DFT results

Crystal & System & Method & Remark & Result \\
\hline
chlorinated ($\bar{1}$11) surface of monoclinic HfO$_{2}$ with terminal and bridging Cl coverages of 2.3 and 6.9 nm⁻², respectively & reaction Ru(tmm)(CO)3 → Ru(tmm)(CO)2* + CO (Ru(tmm)(CO)3 = tricarbonyl(trimethylenemethane)ruthenium), in-plane cell area 1.31 nm², pressure of the gas 10 Pa & transition-state theory on optB88-vdW//r2SCAN+rVV10 & not checked against measurements; includes the strain of a crowded layer & E$_{a}$ for desorption of the gaseous product (Arrhenius, 250 °C) 0.17 eV; decadic logarithm of the rate constant for release of the gaseous product from the surface in s⁻¹ at 250 °C 12.3 \\
(OH + H)/Si(100)-(2×1) (1 OH and 1 H per dimer, all OH on the same side of the row) & reaction O-H* + MoCl5 → O-MoCl4* + HCl, in-plane cell area 1.18 nm², pressure of the gas 10 Pa & transition-state theory on rev-vdW-DF2//r2SCAN+rVV10 & not checked against measurements; a lower, reacted state exists; other bonds change too & E$_{a}$ for desorption of the gaseous product (Arrhenius, 250 °C) 0.21 eV; decadic logarithm of the rate constant for release of the gaseous product from the surface in s⁻¹ at 250 °C 12.7 \\
a-SiO$_{2}$ with a surface OH coverage of 4.1 per nm² & reaction C8H18O3P* + H2O → OctPO3H2 + OH* at a full inhibitor layer of octylphosphonic acid (bound by OctPO3H2 + OH* → PC8H18O3* + H2O; 4.1 per nm²), in-plane cell area 1.45 nm², pressure of the gas 10 Pa & transition-state theory on ωB97M-V//r2SCAN+rVV10 & r2SCAN+rVV10 missed its lab check on layers' densities and losses; one patch of a glass that a learned potential made; the reference surface relaxed to a lower form; the slab has a lower form & E$_{a}$ for desorption of the gaseous product (Arrhenius, 250 °C) 1.56 eV; decadic logarithm of the rate constant for release of the gaseous product from the surface in s⁻¹ at 250 °C 7.3 \\
amorphous MoO$_{3}$ with 4.1 × 10¹⁴ OH/cm² (model of Mo native oxide) & reaction [C2H5O]* + HfCl4 → Cl* + [C2H5O]HfCl3 at a full inhibitor layer of ethanol (bound by EtOH + OH* → C2H5O* + H2O; 3.4 per nm²), in-plane cell area 1.46 nm², pressure of the gas 10 Pa & transition-state theory on rev-vdW-DF2//r2SCAN+rVV10 & not checked against measurements; one patch of a glass that a learned potential made; with estimated vibrations & E$_{a}$ for desorption of the gaseous product (Arrhenius, 250 °C) 0.79 eV; decadic logarithm of the rate constant for release of the gaseous product from the surface in s⁻¹ at 250 °C 12.0 \\
amorphous Si3N4 with 4.3 F and 4.3 NH per nm² & reaction N-H* + Hf(NEtMe)4 → N-Hf(NEtMe)3* + HNEtMe (Hf(NEtMe)4 = tetrakis(ethylmethylamido)hafnium), 1.16 nm² cell, gas at 10 Pa & transition-state theory on r2SCAN+rVV10 & not checked against measurements; its edge-sharing tetrahedra may be unusually reactive; one patch of a glass that a learned potential made; the slab has a lower form; with estimated vibrations & E$_{a}$ for desorption of the gaseous product (Arrhenius, 250 °C) 0.54 eV; log10(A$_{des}$ / s⁻¹) for the gaseous product at 250 °C 13.5; decadic logarithm of the rate constant for release of the gaseous product from the surface in s⁻¹ at 250 °C 8.3 \\
disordered RuO$_{2}$ layer on Ru(0001), with 3.8 OH per nm² (a model of ruthenium's native oxide) & reaction O-H* + RuCp2 → O-Ru(C5H5)* + CpH (RuCp2 = bis(cyclopentadienyl)ruthenium), in-plane cell area 1.57 nm², pressure of the gas 10 Pa & transition-state theory on optB88-vdW//r2SCAN+rVV10 & not checked against measurements; its electronic state is in doubt; one patch of a glass that a learned potential made & E$_{a}$ for desorption of the gaseous product (Arrhenius, 250 °C) 1.23 eV; decadic logarithm of the rate constant for release of the gaseous product from the surface in s⁻¹ at 250 °C 6.8 \\
bare W(110) slab & reaction C8H10N* + H2O → PhNMe2 + OH* at a full inhibitor layer of N,N-dimethylaniline (bound by PhNMe2 → C8H10N* + ½ H2; 2.0 per nm²), in-plane cell area 1.48 nm², pressure of the gas 10 Pa & transition-state theory on rev-vdW-DF2//r2SCAN+rVV10 & r2SCAN+rVV10 missed its lab check on layers' densities and losses & E$_{a}$ for desorption of the gaseous product (Arrhenius, 250 °C) 1.55 eV; decadic logarithm of the rate constant for release of the gaseous product from the surface in s⁻¹ at 250 °C 5.9 \\
amorphous Al2O3 with 7.2 OH per nm² & reaction O-H* + InMe3 → O-InMe2* + CH4 (InMe3 = trimethylindium) at a full inhibitor layer of (dimethylamino)trimethylsilane (bound by SiMe3(NMe2) + H* → SiC3H9* + C2H7N; 2.7 per nm²), 1.11 nm² cell, gas at 10 Pa & transition-state theory on ωB97M-V//r2SCAN+rVV10 & not checked against measurements; one patch of a glass that a learned potential made; the separated products may be too high; the slab has a lower form; with estimated vibrations & E$_{a}$ for desorption of the gaseous product (Arrhenius, 250 °C) 0.24 eV; decadic logarithm of the rate constant for release of the gaseous product from the surface in s⁻¹ at 250 °C 12.4 \\
a-Ta$_{2}$O$_{5}$ with a surface OH coverage of 4.7 per nm² & reaction Ru(PhEt)(Et-chd) → RuC8H12* + C8H10* (and then C8H10 leaves to the gas; Ru(PhEt)(Et-chd) = (1-ethyl-1,4-cyclohexadiene)(ethylbenzene)ruthenium), in-plane cell area 1.27 nm², pressure of the gas 10 Pa & transition-state theory on HSE06-D3(BJ)//r2SCAN+rVV10 & not checked against measurements; one patch of a glass that a learned potential made; the slab has a lower form & E$_{a}$ for desorption of the gaseous product (Arrhenius, 250 °C) 0.76 eV; decadic logarithm of the rate constant for release of the gaseous product from the surface in s⁻¹ at 250 °C 10.0 \\
AlN(0001), with NH2 on three in four of the top Al atoms and NH3 on the rest, carrying the product of N-H* + Ru(EtCp)(dmpd) → N-Ru(EtCp)* + Hdmpd & reaction Ru(EtCp)* + H2 → RuH* + EtCpH, 1.00 nm² cell, gas at 10 Pa & transition-state theory on optB88-vdW//r2SCAN+rVV10 & not checked against measurements; a structure isn't fully relaxed; the polar slab has an unscreened field; the precursor's own reaction is doubtful & E$_{a}$ for desorption of the gaseous product (Arrhenius, 250 °C) 2.20 eV; decadic logarithm of the rate constant for release of the gaseous product from the surface in s⁻¹ at 250 °C -2.7 \\
bare TiN(100) surface & reaction [C4H9S]* + GaMe3 → Me* + [C4H9S]GaMe2 (GaMe3 = trimethylgallium) at a full inhibitor layer of butanethiol (bound by BuSH → C4H9S* + ½ H2; 5.6 per nm²), in-plane cell area 1.78 nm², pressure of the gas 10 Pa & transition-state theory on optB88-vdW//r2SCAN+rVV10 & not checked against measurements; in the adsorbed product the ligand only bridges to the surface; the reference layer relaxed to a lower form; the separated products may be too high; with estimated vibrations & E$_{a}$ for desorption of the gaseous product (Arrhenius, 250 °C) 1.21 eV; decadic logarithm of the rate constant for release of the gaseous product from the surface in s⁻¹ at 250 °C 8.8 \\
hydroxylated rutile SnO$_{2}$(110), with 4.7 terminal OH and 4.7 bridging OH per nm² & reaction Ru(tmm)(CO)3 → Ru(tmm)(CO)2* + CO (Ru(tmm)(CO)3 = tricarbonyl(trimethylenemethane)ruthenium) at a full inhibitor layer of (dimethylamino)trimethylsilane (bound by SiMe3(NMe2) + H* → SiC3H9* + C2H7N; 2.3 per nm²), less one molecule per cell,, in-plane cell area 1.29 nm², pressure of the gas 10 Pa & transition-state theory on HSE06-D3(BJ)//r2SCAN+rVV10 & not checked against measurements; sensitive to the slab's thickness; with estimated vibrations & E$_{a}$ for desorption of the gaseous product (Arrhenius, 250 °C) 0.08 eV; decadic logarithm of the rate constant for release of the gaseous product from the surface in s⁻¹ at 250 °C 12.4 \\